First-principles data

With DFT-PBEsol, we obtain for polar orthorhombic (Pca21) ZrO2 with Gd on 6.25% of the cation sites and compensating vacancies on 1.56% of the O sites ((001) film at -2% biaxial strain, one quasi-random Zr30Gd2O63 cell) (remark: not checked against measurements) an average low-frequency dielectric constant at constant strain of 31.8, an out-of-plane static dielectric constant at fixed strain of 44.7, a direction-averaged optical permittivity of 5.44, a static relative permittivity εr along the long axis a at constant strain of 21.5, a clamped static relative permittivity along b of 29.2 and a static dielectric constant parallel to the polarization axis c at constant strain of 44.7.
Calculations on P21/c ZrO2 with 6.25% of the cations replaced by In, charge-balanced by O vacancies at 1.56% site concentration (in-plane lattice fixed to the polar phase's (001) plane at 0% biaxial strain, most stable orientation of this phase, one Zr30In2O63 special quasirandom structure) with DFT (LDA) (remark: not checked against measurements) yield an average low-frequency dielectric constant at constant strain of 19.1, an ε⊥ at constant strain (long axis ∥ film normal, twofold axis in the film plane) of 16.0, a direction-averaged optical permittivity of 5.26, a smallest principal component of the clamped static dielectric tensor of 15.7, an intermediate principal low-frequency dielectric constant at constant strain, ionic plus electronic of 20.3 and a largest principal static dielectric constant at fixed strain of 21.3.
With DFT-PBEsol, we obtain for a rutile cell of 8 TiO2 formula units with 2 Ti replaced with Sc and 1 O atom removed (minimum-energy configuration among those tried, (110) film with in-plane lattice fixed to MoO2, SG Cm, ideal rutile axes a ≤ b, one domain, 0 K, constant strain) (remark: the same calculation in r2SCAN+rVV10 missed its lab check; for one orientation of the dopants; undoped rutile TiO2 comes out much too soft) a ⟨εs⟩ of 27.3, a static relative permittivity along the film normal of 10.1, a static relative permittivity along the a axis of 29.0, a static dielectric constant along b of 28.5 and a static relative permittivity along the c axis of 24.6.
With DFT-HSE06, we obtain for P21/c HfO2 with 6.25% of the cations replaced by Mn, charge-balanced by O vacancies at 3.12% site concentration (zero stress, one Hf30Mn2O62 special quasirandom structure (SQS)) an average low-frequency dielectric constant at constant strain of 16.6, a smallest principal component of the clamped static dielectric tensor of 14.5, an intermediate principal low-frequency dielectric constant at constant strain, ionic plus electronic of 17.2 and a largest principal static dielectric constant at fixed strain of 18.1.
With DFT-PBEsol, we obtain for calcium-doped Hf0.5Zr0.5O2 in the polar Pca2_1 phase, Ca on 6.25% of cation sites with compensating V_O on 3.12% of O sites ((001) layer biaxially strained by +2%, one Hf15Zr15Ca2O62 quasirandom cell, no configurational averaging) (remark: not checked against measurements) an average low-frequency dielectric constant at constant strain of 26.3, an out-of-plane static dielectric constant at fixed strain of 27.6, a direction-averaged optical permittivity of 5.16, a static relative permittivity εr along the long axis a at constant strain of 22.7, a clamped static relative permittivity along b of 28.7 and a static dielectric constant parallel to the polarization axis c at constant strain of 27.6.
Calculations on (La, Ga) co-substituted perovskite SrTiO3 (4 La on Sr sites and 4 Ga on Ti sites per 8 formula units) (one SQS supercell relaxed to zero stress, P1 symmetry, apc ≤ bpc ≤ cpc, monodomain, fixed-strain response at T = 0 K) with r2SCAN+rVV10 with PBEsol's Born charges and ε∞ (remark: this method missed its lab check; the cell is polar, so this may be a frozen ferroelectric's response; omits the quantum motion that keeps real SrTiO3 non-polar) yield a ⟨εs⟩ of 57.8, a static relative permittivity along the a axis of 60.3, a static dielectric constant along b of 53.6 and a static relative permittivity along the c axis of 59.6.
Calculations on Ge-substituted rutile TiO2 (1 Ge_Ti per 8-f.u. cell) ((110) layer locked in plane to the MoO2 lattice, single-domain monoclinic Cm, parent rutile cell with b ≥ a, all lattice vectors held fixed, 0 K) with r2SCAN+rVV10 with PBEsol's Born charges and ε∞ (remark: this method missed its lab check; for one orientation of the dopants; undoped rutile TiO2 comes out much too soft) yield a ⟨εs⟩ of 55.3, a static relative permittivity along the film normal of 59.0, a static relative permittivity along the a axis of 48.2, a static dielectric constant along b of 48.2 and a static relative permittivity along the c axis of 69.4.
Calculations on Te-doped m-Hf0.5Zr0.5O2 (P21/c), 6.25 cat% Te (zero stress, one Hf15Zr15Te2O64 special quasirandom structure (SQS)) with DFT-PBEsol yield an average low-frequency dielectric constant at constant strain of 20.7, a smallest principal component of the clamped static dielectric tensor of 17.5, an intermediate principal low-frequency dielectric constant at constant strain, ionic plus electronic of 21.9 and a largest principal static dielectric constant at fixed strain of 22.8.
Calculations on (Lu, Ta) co-doped monoclinic Hf0.5Zr0.5O2 (P21/c) with 3.12% Lu and 3.12% Ta on the cation sites (zero stress, one Hf15Zr15LuTaO64 special quasirandom structure (SQS)) with DFT-HSE06 yield an average low-frequency dielectric constant at constant strain of 18.2, a smallest principal component of the clamped static dielectric tensor of 15.3, an intermediate principal low-frequency dielectric constant at constant strain, ionic plus electronic of 18.8 and a largest principal static dielectric constant at fixed strain of 20.6.
With DFT (LDA), we obtain for scandium-doped ZrO2 in the polar Pca2_1 phase, Sc on 6.25% of cation sites with compensating V_O on 1.56% of O sites (zero stress, one Zr30Sc2O63 special quasirandom structure (SQS)) an average low-frequency dielectric constant at constant strain of 24.5, a static relative permittivity εr along the long axis a at constant strain of 21.0, a clamped static relative permittivity along b of 26.0 and a static dielectric constant parallel to the polarization axis c at constant strain of 26.6.
With r2SCAN+rVV10, we obtain for polar orthorhombic (Pca21) HfO2 with La on 6.25% of the cation sites and compensating vacancies on 1.56% of the O sites ((111) film at -1% biaxial strain, one quasi-random Hf30La2O63 cell) (remark: not checked against measurements) an average low-frequency dielectric constant at constant strain of 21.4, an out-of-plane static dielectric constant at fixed strain of 22.5, a direction-averaged optical permittivity of 4.72, a static relative permittivity εr along the long axis a at constant strain of 19.5, a clamped static relative permittivity along b of 22.4 and a static dielectric constant parallel to the polarization axis c at constant strain of 22.3.
With r2SCAN+rVV10 with PBEsol's Born charges and ε∞, we obtain for perovskite-type SrHfO3 with 1 Ca on the Hf sublattice and 1 vacancy on the O sublattice per 8 formula units (lowest-energy configuration found, zero stress, space group P1, pseudocubic axes a ≤ b ≤ c, single-domain response at 0 K and constant strain) (remark: this method missed its lab check) a ⟨εs⟩ of 28.4, a static relative permittivity along the a axis of 30.3, a static dielectric constant along b of 26.2 and a static relative permittivity along the c axis of 28.7.
Calculations on Gd,Ta-codoped polar orthorhombic ZrO2 (Pca2₁) with 6.25% Gd and 6.25% Ta on the cation sites (zero stress, one Zr28Gd2Ta2O64 special quasirandom structure (SQS)) with r2SCAN+rVV10 yield an average low-frequency dielectric constant at constant strain of 25.7, a static relative permittivity εr along the long axis a at constant strain of 21.9, a clamped static relative permittivity along b of 27.8 and a static dielectric constant parallel to the polarization axis c at constant strain of 27.3.
Calculations on P21/c ZrO2 with 3.12% of the cations replaced by Sr, charge-balanced by O vacancies at 1.56% site concentration (in-plane lattice fixed to the polar phase's (001) plane at -1% biaxial strain, most stable orientation of this phase, one Zr31SrO63 special quasirandom structure) with DFT (LDA) (remark: not checked against measurements) yield an average low-frequency dielectric constant at constant strain of 19.0, an ε⊥ at constant strain (long axis ∥ film normal, twofold axis in the film plane) of 16.0, a direction-averaged optical permittivity of 5.26, a smallest principal component of the clamped static dielectric tensor of 15.8, an intermediate principal low-frequency dielectric constant at constant strain, ionic plus electronic of 20.0 and a largest principal static dielectric constant at fixed strain of 21.0.
Calculations on Ce-doped monoclinic (P21/c) HfO2 with 6.25% of the cation sites substituted, the dopants filling adjacent cation planes in turn, normal to the polar phase's c axis (supercell of Hf30Ce2O64, σij = 0 for all components) with DFT-HSE06 yield an average low-frequency dielectric constant at constant strain of 17.8, a smallest principal component of the clamped static dielectric tensor of 15.1, an intermediate principal low-frequency dielectric constant at constant strain, ionic plus electronic of 18.3 and a largest principal static dielectric constant at fixed strain of 20.0.
With DFT (LDA), we obtain for polar orthorhombic (space group No. 29) ZrO2 with Sn on 6.25% of cation sites and uncompensated V_O on 3.12% of the O sublattice (zero stress, one Zr30Sn2O62 special quasirandom structure (SQS)) (remark: not checked against measurements) an average low-frequency dielectric constant at constant strain of 25.7, a direction-averaged optical permittivity of 5.71, a static relative permittivity εr along the long axis a at constant strain of 22.3, a clamped static relative permittivity along b of 27.3 and a static dielectric constant parallel to the polarization axis c at constant strain of 27.5.
Calculations on P21/c HfO2 with 75% Zr on the cation sublattice in a layered arrangement that sequentially fills neighboring cation planes normal to the polar-phase a axis (supercell of Zr24Hf8O64, σij = 0 for all components) with DFT-r2SCAN yield an average low-frequency dielectric constant at constant strain of 19.5, a smallest principal component of the clamped static dielectric tensor of 16.0, an intermediate principal low-frequency dielectric constant at constant strain, ionic plus electronic of 20.3 and a largest principal static dielectric constant at fixed strain of 22.1.
With r2SCAN+rVV10, we obtain for polar orthorhombic (Pca21) HfO2 with La on 12.5% of the cation sites and Nb on 12.5% of the cation sites (stress-free, one quasi-random Hf24La4Nb4O64 cell) an average low-frequency dielectric constant at constant strain of 27.8, a static relative permittivity εr along the long axis a at constant strain of 22.6, a clamped static relative permittivity along b of 28.5 and a static dielectric constant parallel to the polarization axis c at constant strain of 32.3.
With DFT (LDA), we obtain for tetragonal (P42/nmc) ZrO2 co-doped with Y on 6.25% and Ti on 3.12% of the cation sites, with compensating vacancies on 1.56% of the O sites (zero stress, one Zr29Y2TiO63 special quasirandom structure (SQS)) (remark: the same calculation in r2SCAN+rVV10 missed its lab check) an average low-frequency dielectric constant at constant strain of 35.1, a smallest principal component of the clamped static dielectric tensor of 24.0, an intermediate principal low-frequency dielectric constant at constant strain, ionic plus electronic of 37.7 and a largest principal static dielectric constant at fixed strain of 43.5.
Calculations on gadolinium-doped HfO2 in the polar Pca2_1 phase, Gd on 6.25% of cation sites with compensating V_O on 1.56% of O sites ((001) layer biaxially strained by -2%, one Hf30Gd2O63 quasirandom cell, no configurational averaging) with r2SCAN+rVV10 (remark: not checked against measurements) yield an average low-frequency dielectric constant at constant strain of 20.0, an out-of-plane static dielectric constant at fixed strain of 21.8, a direction-averaged optical permittivity of 4.71, a static relative permittivity εr along the long axis a at constant strain of 17.6, a clamped static relative permittivity along b of 20.6 and a static dielectric constant parallel to the polarization axis c at constant strain of 21.8.
With DFT-PBEsol, we obtain for ZrO2 (Pca2₁) doped with Ti at 6.25% of the cation sublattice ((111) layer biaxially strained by -2%, one Zr30Ti2O64 quasirandom cell, no configurational averaging) (remark: not checked against measurements) an average low-frequency dielectric constant at constant strain of 26.6, an out-of-plane static dielectric constant at fixed strain of 28.2, a direction-averaged optical permittivity of 5.66, a static relative permittivity εr along the long axis a at constant strain of 23.0, a clamped static relative permittivity along b of 28.7 and a static dielectric constant parallel to the polarization axis c at constant strain of 28.1.
Calculations on r-TiO2 (rutile phase) ((101) film strained 50% of the way to the lattice of IrO2, space group P21/c, the ideal rutile cell's axes, single domain at 0 K and fixed strain) with DFT-PBEsol (remark: the same calculation in r2SCAN+rVV10 missed its lab check; functionals disagree over twofold along one direction; undoped rutile TiO2 comes out much too soft) yield a ⟨εs⟩ of 540, a static relative permittivity along the film normal of 850, a static relative permittivity along the a axis of 429, a static dielectric constant along b of 285 and a static relative permittivity along the c axis of 900.
With r2SCAN+rVV10, we obtain for monoclinic (P21/c) HfO2 with Gd on 6.25% of cation sites and F on 3.12% of anion sites (zero stress, one Hf30Gd2O62F2 special quasirandom structure (SQS)) an average low-frequency dielectric constant at constant strain of 17.1, a smallest principal component of the clamped static dielectric tensor of 14.4, an intermediate principal low-frequency dielectric constant at constant strain, ionic plus electronic of 17.8 and a largest principal static dielectric constant at fixed strain of 19.3.
With DFT-PBEsol, we obtain for anatase TiO2 co-doped with 1 Y substituting for Ti and 1 interstitial H per 16 formula units (lowest arrangement found, stress-free, space group Pm, the ideal anatase cell's axes a ≤ b, single domain at 0 K and fixed strain) (remark: the same calculation in r2SCAN+rVV10 missed its lab check) a ⟨εs⟩ of 48.5, a static relative permittivity along the a axis of 60.6, a static dielectric constant along b of 56.3 and a static relative permittivity along the c axis of 28.8.
Calculations on Hf0.5Zr0.5O2 in the polar orthorhombic phase (space group Pca2_1, No. 29) with uncompensated V_O on 4.69% of O sites (zero stress, one Hf16Zr16O61 special quasirandom structure (SQS)) with DFT-r2SCAN (remark: not checked against measurements) yield an average low-frequency dielectric constant at constant strain of 23.6, a direction-averaged optical permittivity of 5.49, a static relative permittivity εr along the long axis a at constant strain of 20.9, a clamped static relative permittivity along b of 25.4 and a static dielectric constant parallel to the polarization axis c at constant strain of 24.5.
With r2SCAN+rVV10 with PBEsol's Born charges and ε∞, we obtain for anatase TiO2:La,Mo (2 La and 1 Mo at Ti sites, 8-formula-unit cell) (lowest in energy of the arrangements tried, relaxed to σij = 0, P1 space group, ideal anatase frame with a ≤ b, one domain, fixed-strain response at 0 K) (remark: this method missed its lab check; the anatase cell is probably only metastable; the anatase cell is partly reconstructed) a ⟨εs⟩ of 28.7, a static relative permittivity along the a axis of 40.8, a static dielectric constant along b of 28.4 and a static relative permittivity along the c axis of 16.8.
Calculations on a rutile cell of 8 TiO2 formula units with 2 Ti replaced with Al and 1 O atom removed (minimum-energy configuration among those tried, (110) film with in-plane lattice fixed to IrO2, SG Cm, ideal rutile axes a ≤ b, one domain, 0 K, constant strain) with DFT (LDA) (remark: the same calculation in r2SCAN+rVV10 missed its lab check; the cell is polar, so this may be a frozen ferroelectric's response; undoped rutile TiO2 comes out much too soft) yield a ⟨εs⟩ of 38.1, a static relative permittivity along the film normal of 32.5, a static relative permittivity along the a axis of 37.9, a static dielectric constant along b of 37.9 and a static relative permittivity along the c axis of 38.7.
Calculations on tetragonal (P42/nmc) ZrO2 with Sc on 6.25% of the cation sites and Nb on 6.25% of the cation sites (stress-free, one quasi-random Zr28Sc2Nb2O64 cell) with r2SCAN+rVV10 (remark: this method missed its lab check) yield an average low-frequency dielectric constant at constant strain of 52.2, a smallest principal component of the clamped static dielectric tensor of 18.7, an intermediate principal low-frequency dielectric constant at constant strain, ionic plus electronic of 68.5 and a largest principal static dielectric constant at fixed strain of 69.5.
With DFT-r2SCAN, we obtain for P42/nmc tetragonal Hf0.5Zr0.5O2, Ga on 6.25% of cation sites, compensating O vacancies on 1.56% of O sites (in-plane lattice fixed to the polar phase's (001) plane at 0% biaxial strain, most stable orientation of this phase, one Hf15Zr15Ga2O63 special quasirandom structure) (remark: the same calculation in r2SCAN+rVV10 missed its lab check; the tetragonal cell is distorted, and is tetragonal only on average) an average low-frequency dielectric constant at constant strain of 42.9, a static εzz at fixed strain, z along the film normal and the fourfold axis normal to z of 60.9, a smallest principal component of the clamped static dielectric tensor of 18.8, an intermediate principal low-frequency dielectric constant at constant strain, ionic plus electronic of 47.9 and a largest principal static dielectric constant at fixed strain of 62.1.
With r2SCAN+rVV10, we obtain for tetragonal (P42/nmc) Hf0.5Zr0.5O2 co-doped with Y on 6.25% and Ce on 3.12% of the cation sites, with compensating vacancies on 1.56% of the O sites (zero stress, one Zr15Hf14Y2CeO63 special quasirandom structure (SQS)) (remark: this method missed its lab check) an average low-frequency dielectric constant at constant strain of 42.9, a smallest principal component of the clamped static dielectric tensor of 22.0, an intermediate principal low-frequency dielectric constant at constant strain, ionic plus electronic of 45.4 and a largest principal static dielectric constant at fixed strain of 61.4.
Calculations on Mg-doped rutile TiO2 (1 Mg on Ti sites and 1 on interstitial sites per 16 f.u.) (lowest-energy configuration found, relaxed at zero stress, space group Cm, ideal rutile axes a ≤ b, single domain, clamped, 0 K) with DFT (LDA) (remark: the same calculation in r2SCAN+rVV10 missed its lab check; the rutile cell can't hold a distortion that may lower it; undoped rutile TiO2 comes out much too soft) yield a ⟨εs⟩ of 69.7, a static relative permittivity along the a axis of 62.5, a static dielectric constant along b of 60.7 and a static relative permittivity along the c axis of 85.9.
With r2SCAN+rVV10 with PBEsol's Born charges and ε∞, we obtain for rutile TiO2 ((111) film at -1% biaxial strain, space group C2/m, the ideal rutile cell's axes a ≤ b, single domain at 0 K and fixed strain) (remark: this method missed its lab check; functionals disagree over twofold along one direction; undoped rutile TiO2 comes out much too soft) a ⟨εs⟩ of 251, a static relative permittivity along the film normal of 382, a static relative permittivity along the a axis of 218, a static dielectric constant along b of 218 and a static relative permittivity along the c axis of 315.